Simulation summary

According to HSE06, a vacancy on the O sublattice complexed with a La dopant on an Al site in alpha-aluminium oxide in R3̄c (charge +1, spin 1/2, about C1 symmetry, nucleus: La with 10 O at 2.15 to 3.00 Å, part of the defect, 2.99 Å from the atom with the most spin) has a net spin on the atom (in its Voronoi cell) of 0.221 electrons, a net s spin on the atom (in its PAW sphere) of 0.011 electrons, a net p spin on the atom (in its PAW sphere) of 0.031 electrons, a net d spin on the atom (in its PAW sphere) of 0.083 electrons and a net f spin on the atom (in its PAW sphere) of 0.013 electrons. At the HSE06 on r2SCAN geometries level, a Ga atom (bonded to 4 O; 3.44 Å from the defect) at an O vacancy with one H 3.6 Å away (charge -1; as H on metal; the missing O was bonded to 2 Ga and 1 Zn; the metals nearest to the vacant site are Ga at 1.5 Å, Ga at 1.6 Å, Zn at 2.1 Å, Ga at 3.2 Å and Ga at 3.2 Å) in a-GaZnO (Ga:Zn = 2:1) (remark: such values missed their lab check; a learned potential made the glass; metals trap two of the electrons; includes a lasting rearrangement of the glass) shows a quadrupole coupling C_Q of ⁷¹Ga of -18.6 MHz. At the HSE06 level, Ti on Hf's site next to interstitial H in HfO2 in Pca21 (in its lowest form at each charge) (remark: not checked against measurements) shows a transition level above valence band (+1/0) of 3.37 eV, a pressure coefficient of the transition level's height above the valence band (+1/0) of 18 meV/GPa and a pressure coefficient of the transition level's depth below the conduction band (+1/0) of -9 meV/GPa. At the rev-vdW-DF2//r2SCAN+rVV10 level, the reaction B-O-H* + SiH3(NiPr2) → B-O-SiH3* + HNiPr2 (next cycle's ligand exchange; following O-H* + BCl3 → O-BCl2* + HCl and then O-BCl2* + H2O → O-BCl(OH)* + HCl and then O-BCl(OH)* + H2O → O-B(OH)2* + HCl; the grafted B is bonded to one O of the surface) on (101)-oriented alpha-cristobalite SiO₂ with a silanol number of 4.9 OH/nm2 (all single silanols) (1.63 nm² supercell) (remark: not checked against measurements) shows an adsorption energy before reaction (negative if bound) of -0.71 eV, a reaction energy (from the separated reactants to the separated products) of -0.52 eV, a reaction energy (from the separated reactants to the adsorbed products, before desorption) of -0.86 eV and a desorption energy of the gaseous product of 0.35 eV. According to ωB97X-D3(BJ), an intermediate of the gas-phase protolysis Ti(N(CH3)2)3Cp + HI → Ti(N(CH3)2)2CpI + HN(CH3)2 (singlet electronic state, Ti still bonded to N and H newly bonded to N, no other reacting bonds present) has a H-N distance (bond that the reaction forms) of 1.05 Å and a H-N Mayer bond order (bond that the reaction forms) of 0.79. At the rev-vdW-DF2 level, the reaction iPr-dad* → CH3CH(CH3)NCHCHNC(CH3)CH3* + H* on Ni/Si-terminated NiSi(010) (axes b < a < c) (iPr-dad: 1,4-diisopropyl-1,4-diazabutadiene) (remark: not checked against measurements) shows a reaction energy (each species adsorbed separately) of -0.18 eV. At the PBEsol on HSE06 geometries level, a Mn dopant on a Ga site complexed with a Be dopant on a Ga site in wurtzite gallium mononitride (charge -1, spin 2, about Cs symmetry, nucleus: Ga with 4 N at 1.93 to 1.97 Å, 3.13 Å from the atom with the most spin, mean of 2 alike) (remark: the isotropic part lacks core polarization) shows an isotropic ⁶⁹Ga hyperfine coupling a of 20.4 MHz and an axial ⁶⁹Ga hyperfine coupling b (A∥ = a + 2b) of 1.16 MHz. At the HSE06 on r2SCAN geometries level, an O atom (bonded to 3 Ga; 3.87 Å from the defect) at interstitial H (charge +1; as a hydroxyl; nearest metals Ga at 2.3 Å, Ga at 2.4 Å, In at 2.8 Å, Ga at 3.0 Å and Ga at 3.0 Å) in a-InGaO (In:Ga = 1:2) (remark: such values missed their lab check; a learned potential made the glass) shows a quadrupole coupling C_Q of ¹⁷O of 6.45 MHz. According to optB88-vdW on rev-vdW-DF2 geometries, an ordered monolayer of the alkene C8H7F9 (Si-H* + R-CH=CH2 → Si-CH2CH2R*, R = 1H,1H,2H,2H-perfluorohexyl) on hydrogen-terminated silicon (111) surface with a single hydrogen atom on every outermost silicon atom (2.61 molecules/nm², 1 per cell) (remark: not checked against measurements) has a reaction energy per molecule (from the uncoated surface and the gas, negative if favourable) of -2.07 eV. According to r2SCAN+rVV10, the reaction Al* + 3 F* + 2 Htfac(g) → AlF(tfac)2(g) + 2 HF(g) (tfac = trifluoroacetylacetonate) at the added Al atom (originally bonded to 5 F) on α-AlF₃(011̄2) decorated with a single added AlF₃ unit (1.92 nm² surface cell) (remark: this method missed its lab check on which materials etch) has an overall reaction energy per atom removed of 2.45 eV. According to r2SCAN with HSE06 band edges, a Ru dopant on an Al site in Ga₃AlP₄ in P4̄3m (chemically ordered alloy) (remark: such peaks were too low in GaN) has an emission peak if radiative (electron capture at charge +1) of 0.96 eV. At the G0W0@ωB97X-D3(BJ)//ωB97X-D3(BJ) level, gaseous PtMe(cod) (name: (1,5-cyclooctadiene)(methyl)platinum) (remark: not checked against measurements) shows a binding energy of occupied level 13 (counted from the highest, with levels of like energy grouped) of 12.8 eV, a binding energy of occupied level 14 (counted from the highest, with levels of like energy grouped) of 12.9 eV, a binding energy of occupied level 15 (counted from the highest, with levels of like energy grouped) of 13.3 eV, a binding energy of occupied level 16 (counted from the highest, with levels of like energy grouped) of 14.4 eV, a binding energy of occupied level 17 (counted from the highest, with levels of like energy grouped) of 14.7 eV and a binding energy of occupied level 18 (counted from the highest, with levels of like energy grouped) of 15.1 eV. According to r²SCAN, an O atom (bonded to 1 In, 1 Ga and 1 Zn; 3.05 Å from the defect) at an O vacancy with one H 2.4 Å away (charge -1; as H on metal; the missing O was bonded to 2 Ga and 1 Zn; the metals nearest to the vacant site are Zn at 1.4 Å, Ga at 1.4 Å, Ga at 2.0 Å, Zn at 3.4 Å and Zn at 3.7 Å) in a-InGaZnO₄ (cooling rate 3 K/ps) (remark: such values missed their lab check; a learned potential made the glass; it may ionize in a larger cell; metals trap two of the electrons, and in HSE06 such forms are almost never as stable as charge +1) has a quadrupole coupling C_Q of ¹⁷O of 3.38 MHz and a field-gradient asymmetry η of 0.62. According to HSE06 at r2SCAN's lattice, F on O's site in HfZrO4 in Pc (polar orthorhombic phase, Hf and Zr in alternate (001) planes, charge 0, at a 3-fold site of O, C1 symmetry) has a bond length F-Zr (the shortest at the defect) of 2.208 Å. According to RPBE//rev-vdW-DF2, the reaction Rh(hfac)(CO)2* → Rh(CF3C(O)CC(CF3)O)(CO)2* + H* on Rh(211) precovered with 5.6 O per nm² (1.78 nm² cell, hfac: hexafluoroacetylacetonate) has an energy of the transition state relative to the gas-phase reactant of 2.28 eV. At the r2SCAN+rVV10//rev-vdW-DF2 level, the reaction Ru(Me-amd)2(CO)2* → Ru(CH3NC(CH3)NCH2)(Me-amd)(CO)2* + H* on Al-terminated RuAl(100) precovered with 22.3 Ru per nm² (1.61 nm² cell, Me-amd: N,N'-dimethylacetamidinate) (remark: the same calculation in rev-vdW-DF2 missed its lab check on clean surfaces' barriers; may include the slab's own magnetism; an adsorbed state may be short-lived; the search may have missed a lower arrangement of the layer) shows an activation barrier from the adsorbed reactant of 0.53 eV.